Calculated properties

Calculations on Re₁₀W₂C₇ (space group P-6m2, No. 187) with DFT-r2SCAN yield a magnetic moment of 0.00 μB per atom.
Calculations on BiYPb₃Se₃ (space group Pm-3m, No. 221) with r2SCAN+rVV10 yield an atomic volume of 29.6 Å³/atom.
Calculations on Pt₂BaSi₂ (space group I4/mmm, No. 139) with DFT-r2SCAN yield an atomic volume of 20.9 Å³/atom.
With the learned potential PET-MAD, at its own relaxed structure and not DFT's, we obtain for PtTa₂ (space group I4/mmm, No. 139) an equilibrium volume predicted by a machine-learned interatomic potential of 17.09 Å³/atom, a ML-potential energy of formation for structures optimised with the same potential of -0.412 eV/atom and a ΔE_MLIP vs. competing phases (all phases MLIP-relaxed) of 88 meV/atom.
With r2SCAN+U, we obtain for Fe₃₂O₃₅ (space group P1, No. 1) a shear modulus μ of 56 GPa and a modulus of elasticity of 149 GPa.
Calculations on Ti₄CN₂ (space group R-3m, No. 166) (no spin) with r2SCAN+rVV10 yield a calculated band gap of 0.00 eV.
Calculations on NiCu6Sn (space group P4/nmm) with DFT-r2SCAN yield a formation energy of 0.01 eV/atom.
Calculations on RuCoY (space group Imma, No. 74) with DFT-r2SCAN yield a shear modulus μ of 40 GPa and a modulus of elasticity of 109 GPa.